- CdZn2S3 in I-4m2: HSE06 computed Eg (direct) 2.674 eV
- Bi6Te6SeS2, nanosheet: PET-OMAD-S (machine-learned potential) formation energy per atom -0.28 eV atom⁻¹
- YAlGe in Cmcm, (100) surface plane, film thickness 8.1 Å: LDA computed energy band gap 0.00 eV
- VSnS4 in P2/m, aluminum atom occupying a tin lattice site, 1 out of 4: PBE+D3(BJ) (remark: not the ground state) DOS within ~0.4 eV of EF 0.445 states/eV per atom, total spin magnetic moment of the cell 0.000 μ_B, largest local spin magnetic moment μ_spin 0.645 μ_B
- InGa3Se3S in P3m1, lead atom occupying an indium lattice site, 1 in every 4, with +2% equibiaxial strain parallel to (0001) in the ordered crystal's frame: PET-OMat-S+D3(BJ) (machine-learned potential) substitution energy 1.09 eV
- SrCaF4 in R-3m, (11-20) surface, 4.0 Å film: PET-MAD-S 1.6 (machine-learned potential) surface energy σ 0.59 J m⁻²
- rock-salt NaF in Fm-3m, Hg substituting for Na, 1 in 16: PBEsol total spin magnetic moment of the cell 1 μ_B, largest local spin magnetic moment μ_spin 0.392 μ_B
- BNbO4 in I41/amd, (110) surface plane, film thickness 8.9 Å: PW91 (remark: doubtful: it includes the strain energy of another functional's geometry) surface energy σ 1.30 J m⁻²
- GeSc2SeTe3 in Imm2, (010) surface plane, film thickness 11.6 Å: LDA computed energy band gap 0.41 eV
- Sc2AlIn3N6 in C2/m: PET-MAD-S 1.6 (machine-learned potential) (remark: without LO-TO splitting) top zone-centre optical mode 642 cm-1
- Sn2SiGeO8 in Pmmm: SevenNet-0+D3(BJ) (machine-learned potential) (remark: doubtful: the cell and its end members may not have kept one structure) enthalpy of mixing ΔH_mix from the Pmmm end members SnGeO4 and SnSiO4 -4.937 meV/atom
- Si2CGe in R3m, neutral germanium antisite on the carbon site, 28-site supercell, all Δμ = 0 relative to the elemental phases: PBE ΔEf -1.01 eV
- ordered W0.5Mo0.5O3 in Cmm2: PBE (remark: doubtful) conduction-band effective mass 0.40 m_e
- WSSe in C2/m, nanosheet, 1L nanosheet: PBE+D3(BJ) formation energy per atom -0.64 eV atom⁻¹
- Cu2AgTaSe4 in P-42m, tin atom occupying a tantalum lattice site, 1 out of 4: MACE-MPA-0 (machine-learned potential) substitution energy 3.05 eV
- Zr8C3N5 in Cm: PET-OMat-S (machine-learned potential) formation energy per atom -1.52 eV atom⁻¹
- rhombohedral WS2, nanosheet, 1L nanosheet: rev-vdW-DF2 E_vac − E_CBM 3.96 eV
- ZrGa2-type TiAl2, neutral vacancy on the aluminum sublattice (site 3 of 3), Ti-rich case, periodic cell with 36 atoms: LAK (remark: doubtful: it includes the strain energy of another functional's geometry) ΔEf 1.98 eV
- ordered InSe0.5S0.5, antimony atom occupying a sulfur lattice site in a sheet, 25% Sb doping: RPBE computed max. energy gap near EF 1.214 eV, computed E_gap (HOMO-LUMO) 0.025 eV
- MgC2 in I4/mmm, (001) surface, 5.6 Å film: PBEsol E_vac − E_CBM 3.60 eV
- IrNiGaBi in Pmn21, (100) surface plane, film thickness 7.8 Å: r2SCAN workfunction 4.33 eV
- Sr3CaHf2Sn2O12 in P-4: r2SCAN (remark: doubtful: it includes the strain energy of another functional's geometry) formation energy per atom -3.12 eV atom⁻¹
- PbSnSSe in R3m, (11-20) surface plane, film thickness 8.4 Å: vdW-DF-cx (remark: doubtful: it includes the strain energy of another functional's geometry) surface energy σ 0.49 J m⁻²
- NbWMo2S8 in P1, neutral vacancy on the sulfur sublattice (site 3 of 8), 24-site supercell, all Δμ = 0 relative to the elemental phases: MACE-MPA-0 (machine-learned potential) (remark: doubtful: it includes the strain energy of another functional's geometry) ΔEf 2.89 eV
- Ru2FeSn in Fm-3m: PBEsol net magnetic moment μ 1.02 μB per atom; vs measured: saturation moment per atom 0.825 μB (Heusler, 77 K, in a field of 7 kOe)
- B27 TiSi, (001) surface plane, film thickness 7.4 Å: PBEsol DOS within ~0.2 eV of EF 1.034 states/eV per atom
- 1T-SnSe2, nanosheet, 1L nanosheet: PBEsol+D3(BJ) E_vac − E_CBM 5.24 eV; vs measured: SnSe2 (P-3m1): electron affinity 5.18 eV (n-type)
- AgTlTe in Pnma, (010) surface, 9.7 Å film: LDA ionization potential 4.75 eV
- BaCaF4 in R-3m, (11-20) surface, 10.3 Å film: PW91 computed energy band gap 5.38 eV
- rock-salt CaO in Fm-3m, (001) surface, 9.7 Å film: HSE06@PBE E_vac − E_CBM 1.04 eV; vs measured: CaO (Fm-3m): electron affinity 0.8 eV (approximate)
- CSi3 in R3m, (11-20) surface plane, film thickness 5.1 Å: PET-OMat-S (machine-learned potential) surface energy σ 1.07 J m⁻²
- wurtzite AlP, (10-10) surface plane, film thickness 16.7 Å: r²SCAN+rVV10 surface energy σ 1.04 J m⁻²